DFT results

Calculations on CaCuMgVSe4 (Cmc2_1) with r2SCAN yield a magnetic moment of 0.2 μB per atom.
With r2SCAN, we obtain for WMo2N6 (R32) a magnetic moment of 0.0 μB per atom.
With r2SCAN+rVV10, we obtain for Cr2CuAs2 (P-6m2) a magnetic moment of 1.4 μB per atom.
Calculations on ZrNbMn3Si (P-3m1) with r2SCAN yield a magnetic moment of 0.3 μB per atom.